| Formula | Space group | System | Theory | Remark | Work function φ [eV] | experiment |
|---|---|---|---|---|---|---|
| (1 0 0) Rh2O3(II)-type Fe2O3 surface | Pbcn | 6.9 Å film | DFT-LDA | doubtful | 5.37 | Fe2O3 (R-3c): work function = 5.4 eV |
| (11-20) Al6Ni3Pt surface | P3m1 | 6.1 Å film | SG4 | - | 4.66 | - |
| (0 0 1) Sn2Cu surface | Pnma | 5.9 Å film | SG4 | - | 4.20 | - |
| (0 0 1) Bi5Se8 surface | F-43m | 17.9 Å film | DFT-LDA | - | 5.40 | - |
| (11-20) AgPtRu2 surface | R3m | 8.1 Å film | r2SCAN+SOC | - | 4.56 | - |
| (0 1 0) CoNbHfSi2 surface | C2/m | 7.6 Å film | r2SCAN meta-GGA | - | 4.43 | - |
| Ni3IrSe8 | - | neutral V_Se center (next to 3 Ni) in a sheet, 36-atom cell | r2SCAN meta-GGA | doubtful | 5.49 | - |
| (10-10) AlCu3La2 surface | P63/mmc | 9.6 Å film | DFT (PBEsol) | - | 2.45 | - |